Task: estimate the r²SCAN+rVV10 result for the reaction Al(CH3)2* → AlCH3* + CH3(g) (desorption of a radical) at a surface Sb atom on otherwise adsorbate-free GaSb(110) surface (1.58 nm² simulation cell).
Answer: length of the Al-C bond before it breaks 1.95 angstrom